Simulation summary

1. orthorhombic Sr2SnO4 (Cmce), La_Sr defect, growth conditions most conducive to defect formation: r2SCAN with HSE06 band edges E_form at the VBM (q = +1) -2.99 eV, E_form at the VBM (q = 0) 1.59 eV, E_form at the VBM (q = -1) 6.61 eV
2. monoclinic HgCd2Se3 (Cc), Li_Cd defect, 4a position (0.0, 0.25, 0.5), optimal growth conditions for forming this defect: r2SCAN+rVV10 with HSE06 band edges E_form at the VBM (q = +1) 1.05 eV, E_form at the VBM (q = 0) 0.88 eV, E_form at the VBM (q = -1) 0.92 eV
3. Sr3Ga2O6 (I4/mmm), interstitial Ga, in the growth that favours it most: r2SCAN with HSE06 band edges (remark: further charges may be stable) E_form at the VBM (q = +3) -3.12 eV, E_form at the VBM (q = +1) 1.95 eV
4. monoclinic SrSeO3 (P2_1/m), N_O defect, Wyck. 2e, frac. coords 0.83 0.25 0.89, defect's lowest-energy growth limit: r2SCAN with HSE06 band edges E_form at the VBM (q = +1) 2.38 eV, E_form at the VBM (q = 0) 3.86 eV, E_form at the VBM (q = -1) 5.90 eV
5. NaPr(SeO4)2 (P-1), Cl on O's site, site 2i at 0.27 0.8 0.98, in equilibrium with the phases into which the crystal would decompose: r2SCAN with HSE06 band edges (remark: further charges may be stable) E_form at the VBM (q = +1) -0.10 eV, E_form at the VBM (q = 0) 2.37 eV, E_form at the VBM (q = -1) 5.33 eV
6. Li2Mg2P3O9N (P213), Cl on O's site, site 12b at 0.01 0.89 0.21, in equilibrium with the phases into which the crystal would decompose: r2SCAN with HSE06 band edges E_form at the VBM (q = +1) -1.75 eV, E_form at the VBM (q = 0) 2.81 eV, E_form at the VBM (q = -1) 7.02 eV
7. hexagonal Tb3WO6(BO3) (P6_3), F_O defect, 6c site at fractional coordinates (0.2, 0.73, 0.67), growth optimized for forming this defect: r2SCAN with HSE06 band edges (remark: further charges may be stable) E_form at the VBM (q = +1) -3.07 eV, E_form at the VBM (q = 0) 0.53 eV
8. Sr2GaTaO6 (I4/m), Sr vacancy, in the growth that favours it most: r2SCAN with HSE06 band edges (remark: further charges may be stable) E_form at the VBM (q = +2) 3.36 eV, E_form at the VBM (q = 0) 4.43 eV, E_form at the VBM (q = -1) 4.72 eV, E_form at the VBM (q = -2) 5.52 eV
9. triclinic In3AsSe6 (P-1), H_i defect, growth conditions most conducive to defect formation: r2SCAN+rVV10 with HSE06 band edges E_form at the VBM (q = +1) 0.34 eV, E_form at the VBM (q = -1) 2.64 eV
10. Mg2GaPN4 (Pmn21), interstitial H, in the growth that favours it most: r2SCAN with HSE06 band edges E_form at the VBM (q = +1) -0.52 eV, E_form at the VBM (q = -1) 4.97 eV
11. monoclinic BiIn2GaS6 (P2_1/m), Vac_Bi defect, growth conditions most conducive to defect formation: r2SCAN+rVV10 with HSE06 band edges E_form at the VBM (q = +3) -0.38 eV, E_form at the VBM (q = +2) -0.15 eV, E_form at the VBM (q = +1) 0.24 eV, E_form at the VBM (q = -1) 3.11 eV, E_form at the VBM (q = -2) 4.83 eV, E_form at the VBM (q = -3) 5.99 eV
12. orthorhombic SnTe (Pnma), Vac_Te defect, growth conditions most conducive to defect formation: r2SCAN+rVV10 with HSE06 band edges (remark: further charges may be stable) E_form at the VBM (q = +2) 1.04 eV, E_form at the VBM (q = +1) 1.47 eV, E_form at the VBM (q = 0) 1.42 eV